Calculated properties

Calculations on polar orthorhombic (Pca21) ZrO2 with Y on 12.5% of the cation sites and W on 6.25% of the cation sites (stress-free, one quasi-random Zr26Y4W2O64 cell, uniform polarization reversal with oxygen crossing the cation planes, through Pbcm) with r²SCAN+rVV10 (remark: not checked against measurements) yield a ferroelectric switching barrier of 152.9 meV per formula unit, an E_reversed − E_initial (dopants fixed in place) of 2.1 meV per formula unit and a spontaneous polarization Ps (half the switched charge along c) of 69.9 μC/cm².
With DFT (LDA), we obtain for Pca2_1 ZrO2:Mg with 3.12% Mg on the cation sublattice and 1.56% compensating plus 3.12% uncompensated V_O on the O sublattice (zero external stress, one special quasi-random Zr31MgO61 cell, domain-wall-free switching with interchange of the spacer and polar layers) (remark: not checked against measurements) a ferroelectric switching barrier of 34.8 meV per formula unit, an E_reversed − E_initial (dopants fixed in place) of 29.0 meV per formula unit and a spontaneous polarization Ps (half the switched charge along c) of 49.4 μC/cm².
With HSE06 on r²SCAN+rVV10 geometries, we obtain for wz-AlN:Ca,Si with 16.7% Ca and 16.7% Si as percentages of all cation sites ((0001) film with εxx = εyy = 0% in the film plane, one Al32Ca8Si8N48 SQS supercell, all dipoles reversed together via the layered hexagonal structure) (remark: not checked against measurements) a ferroelectric switching barrier of 483.9 meV per formula unit.
With DFT-r2SCAN, we obtain for polar orthorhombic ZrO2 (space group Pca2_1) with 12.5% of the cations replaced by V and 6.25% of the anions replaced by N (zero external stress, one special quasi-random Zr28V4O60N4 cell, domain-wall-free switching with interchange of the spacer and polar layers) (remark: not checked against measurements; the polar phase is strongly distorted; a more distorted form of the stress-free polar phase is lower) a ferroelectric switching barrier of 19.9 meV per formula unit, an E_reversed − E_initial (dopants fixed in place) of 19.3 meV per formula unit and a spontaneous polarization Ps (half the switched charge along c) of 29.0 μC/cm².